Computed values

pre-reactive complex for the protonolysis reaction GaF3 + N2H4 → Ga(NH2NH)F2 + HF in the gas phase, total electron spin 0
functional: ωB97X-D3(BJ)
interatomic distance R(Ga-F) for the bond cleaved during the reaction: 1.77 angstrom
Ga-F Mayer bond order (bond broken by the reaction): 0.92
interatomic distance R(H-N) for the bond cleaved during the reaction: 1.02 angstrom
H-N Mayer bond order (bond broken by the reaction): 0.98
d(Ga–N) for the bond formed by the reaction: 2.05 angstrom
Mayer bond order of the new Ga–N bond made by the reaction: 0.59

gaseous GaF3⁻, doublet, anion of: gallium trifluoride
functional: ωB97X-D3(BJ)
distance from the gallium centre to a ligand fluorine atom: 1.826 angstrom
F–Ga–F angle: 107 degrees

gaseous GaFI⁺, singlet, cation of: fluoroiodogallium
functional: ωB97X-D3(BJ)
distance between the gallium and fluorine atoms: 1.681 angstrom
distance between the gallium and iodine atoms: 2.331 angstrom
∠F–Ga–I: 180 degrees

gaseous GaF3(CO), name: carbonyltrifluorogallium
functional: ωB97X-D3(BJ)
distance from the gallium centre to a ligand fluorine atom: 1.746 angstrom
distance between the gallium and carbon atoms: 2.286 angstrom
∠C–Ga–F: 96 degrees
F–Ga–F angle: 119 degrees